When Ir$_3$PdSn$_4$ (P2/m, no. 10) is calculated with r2SCAN, the average QTAIM charge of Ir is -0.96 e, the average QTAIM charge of Pd is -0.54 e and the average QTAIM charge of Sn is 0.86 e.
We ran r2SCAN on K$_3$CuO$_2$ (P4$_1$2$_1$2, no. 92) and found that its average QTAIM charge of K is 0.79 e, its average QTAIM charge of Cu is 0.33 e and its average QTAIM charge of O is -1.35 e.